Calculated properties

Ag3LaZr2 in P4/mmm
functional: LDA
density of states N(E) averaged over approximately EF ± 0.2 eV: 1.127 states/eV per atom

LaPt2Ga2 in P4/nmm
functional: HSEsol
density of states N(E) averaged over approximately EF ± 0.2 eV: 0.482 states/eV per atom

trigonal GaFe2 in No. 164
functional: LDA
density of states N(E) averaged over approximately EF ± 0.2 eV: 0.689 states/eV per atom
mean Fermi speed: 3.948 10⁵ m/s
near-EF spin polarization: -25.11 %
largest atomic spin magnetic moment: 2.021 Bohr magnetons

rhombohedral Sn4InAu2 in No. 166
functional: PBEsol
remark: doubtful
density of states N(E) averaged over approximately EF ± 0.2 eV: 0.416 states/eV per atom

monoclinic Sn2Cd2Sr in No. 11, lattice fixed to that of SrZn2Sn2
functional: PBEsol
density of states N(E) averaged over approximately EF ± 0.2 eV: 0.183 states/eV per atom
isotropic shear modulus μ (Hill approximation): 26.19 GPa
VRH-averaged elastic modulus E: 71.66 GPa
Poisson's ratio (Voigt–Reuss–Hill average): 0.368
longitudinal acoustic velocity (polycrystalline average): 4.037 km s⁻¹
isotropic aggregate VS: 1.844 km s⁻¹

orthorhombic Al4NiRu3 in No. 65
functional: LDA
density of states N(E) averaged over approximately EF ± 0.2 eV: 0.528 states/eV per atom

SbBPAs in R3m
functional: WC
density of states N(E) averaged over approximately EF ± 0.2 eV: 0.230 states/eV per atom
mean Fermi speed: 12.86 10⁵ m/s

ε-Ni3N
functional: LDA
density of states N(E) averaged over approximately EF ± 0.2 eV: 0.571 states/eV per atom

trigonal Ga2B2As3Sb in No. 156, under biaxial strain of +2% in the (10-10) plane, other dimensions fixed
functional: LDA
density of states N(E) averaged over approximately EF ± 0.2 eV: 0.187 states/eV per atom

orthorhombic Pt3TcO6 in No. 65, +3% isotropic strain within the (010) plane
functional: vdW-DF3-opt1
density of states N(E) averaged over approximately EF ± 0.2 eV: 0.433 states/eV per atom
total energy per atom referenced to zero strain: 20.98 meV per atom
mean in-plane stress (negative in compression): 10.36 GPa

trigonal Sc4Sb2BiP in No. 164
functional: HSE06
density of states N(E) averaged over approximately EF ± 0.2 eV: 0.166 states/eV per atom

trigonal Ag2Li7 in No. 162
functional: BEEF-vdW
density of states N(E) averaged over approximately EF ± 0.2 eV: 0.367 states/eV per atom

orthorhombic Ir2RhSc3Ge3 in No. 38, lattice fixed to that of Sc3RhCo2Ge3
functional: AM05
density of states N(E) averaged over approximately EF ± 0.2 eV: 0.334 states/eV per atom

cubic PbCoNi2 in No. 216, lattice fixed to that of Ni2CoSn
functional: PBEsol
remark: doubtful
density of states N(E) averaged over approximately EF ± 0.2 eV: 1.167 states/eV per atom
largest atomic spin magnetic moment: 0.000 Bohr magnetons

tetragonal CoFeMn2C4 in No. 82, -3.6% uniaxial strain parallel to [001]
functional: optB86b-vdW
density of states N(E) averaged over approximately EF ± 0.2 eV: 0.465 states/eV per atom
near-EF spin polarization: -86.63 %
largest atomic spin magnetic moment: 0.684 Bohr magnetons

orthorhombic Pt3IrW4 in No. 42, +1.6% uniaxial strain parallel to [010]
functional: PBEsol
density of states N(E) averaged over approximately EF ± 0.2 eV: 0.580 states/eV per atom
total energy per atom referenced to zero strain: 6.786 meV per atom
uniaxial tensile stress (negative in compression): 8.884 GPa

Hf5N4 in I4/m, -2.4% biaxial strain in the (110) plane
functional: r2SCAN
remark: doubtful: the k-mesh, or the interpolation on it, may be too coarse
density of states N(E) averaged over approximately EF ± 0.2 eV: 0.430 states/eV per atom

hexagonal GeSe in No. 194, at p = 2 GPa
functional: N12
density of states N(E) averaged over approximately EF ± 0.2 eV: 0.174 states/eV per atom
mean Fermi speed: 6.505 10⁵ m/s

orthorhombic Sn2CdSe3 in No. 71
functional: SCAN
density of states N(E) averaged over approximately EF ± 0.2 eV: 0.047 states/eV per atom

rhombohedral AlRh3Gd2 in No. 166, at p = 2.5 GPa
functional: PBEsol+U+SOC
density of states N(E) averaged over approximately EF ± 0.2 eV: 0.434 states/eV per atom
largest atomic spin magnetic moment: 6.894 Bohr magnetons
magnitude of the largest atomic orbital magnetic moment: 0.009 Bohr magnetons

alpha-CTa2, at p = 5 GPa
functional: r2SCAN+rVV10
density of states N(E) averaged over approximately EF ± 0.2 eV: 0.220 states/eV per atom
mean Fermi speed: 5.042 10⁵ m/s

CuPt-ordered In2AsSb
functional: r2SCAN
density of states N(E) averaged over approximately EF ± 0.2 eV: 0.027 states/eV per atom

Pb2TiBiSe6 in R-3, -2% biaxial strain in the (0001) plane
functional: HSE06
density of states N(E) averaged over approximately EF ± 0.2 eV: 0.348 states/eV per atom

trigonal NbHf2Se3Te3 in No. 156, +1% isotropic strain within the (0001) plane
functional: MS-PBEl
density of states N(E) averaged over approximately EF ± 0.2 eV: 0.431 states/eV per atom